Calculated properties

With PBEsol, we obtain for Y4Sc2InGaN8 (Cm) (-3.6% biaxial strain in the (001) plane) a harmonic mean of the directional hole effective masses of 0.651 m_e, a total energy per atom referenced to zero strain of 43.58 meV/atom and an avg. in-plane stress (+ = tension) of -15.76 GPa.

Calculations on In6As5N (P31m) (+2.4% biaxial strain in the (0001) plane, other dimensions held) with r2SCAN yield a total energy per atom referenced to zero strain of 13.12 meV/atom and an avg. in-plane stress (+ = tension) of 3.349 GPa.